Computed values

## monoclinic InSe
optB86b-vdW results
computed energy band gap: 0.57 eV
measured: InSe (phase not stated): band gap = 1.2 eV (direct, bulk)

## LiCuF2 (space group P4/mmm, no. 123)
optB88-vdW results
remark: doubtful: it relaxed to a cell whose proportions differ from the given one's by over 8%
electronic DOS in a window of about ±0.2 eV centered on the Fermi energy: 0.253 states/eV per atom
average Fermi velocity: 1.940 10⁵ m/s

## BiSbO4 (space group P-4m2)
LAK results
computed energy band gap: 0.00 eV

## ordered Al0.5In0.5GaO3 (space group P-3m1, no. 164), +1% (0001) biaxial strain, out-of-plane dimension fixed
PBEsol+D3 results
effective mass of electrons: 0.23 m0

## Ag9InSnSb (space group P4mm), +1.6% uniaxial strain along [110]
SevenNet-l3i5 (machine-learned potential) results
ΔE vs. the undeformed cell: 0.422 meV per atom
uniaxial stress σ (positive in tension): 0.420 GPa

## ZrN (space group P63/mmc, no. 194), applied [11-20]–[0001] shear of +0.75%
DFT-PBE results
remark: doubtful
average Fermi velocity: 4.606 10⁵ m/s

## ZrPtS3Se, nanosheet
HSE03 results
remark: doubtful
EA: 5.08 eV

## WRuO4 (space group Cmmm)
DFT-r2SCAN results
electronic DOS in a window of about ±0.2 eV centered on the Fermi energy: 0.400 states/eV per atom